DFT results

| crystal | space group | system | theory | Néel temperature by the fit to orders [K] |
|---|---|---|---|---|
| Ta<sub>2</sub>EuO<sub>6</sub> | No. 62 | transition: Néel | r2SCAN fit to orders, Monte Carlo | 9.0 |